{"formula": "bare (10-10) face of AlN", "case": "surface Al atom (bonded to 4 N, and to Mg of the adsorbate; 0.9 Å below the adsorbate-free surface's top heavy atom) beside intact adsorbed MgCp2, adsorbed at an areal density of 1.08/nm²", "xc": "r²SCAN+rVV10", "remark": "partly dissociated, with a bond stretched by over 18%", "smallest bonded Al–N distance [Å]": 1.87, "length of the longest aluminum–nitrogen bond [Å]": 1.89, "Al–Mg bond length to the adsorbate [Å]": 2.62}